Calculated properties

## La₂NiAl₇ (space group I4₁md, tetragonal)
DFT (PBE) results
maximum local spin moment: 0.000 μB